DFT results

Formula  Method  Remark  Jump rate per path over the step edge to the lower terrace at 25 °C [s⁻¹]  Jump rate per path over the step edge to the lower terrace at 100 °C [s⁻¹]  Jump rate per path over the step edge to the lower terrace at 250 °C [s⁻¹]  Jump rate per path over the step edge to the lower terrace at 400 °C [s⁻¹]
single Cu adatom at a close-packed Cu(100) step with W occupying half of the edge sites in alternation  transition-state theory on RPBE with PBEsol's prefactor  the same calculation in r2SCAN+rVV10 missed its lab check on barriers; the added element's arrangement is assumed  40000  1.6e+06  1.1e+08  1.1e+09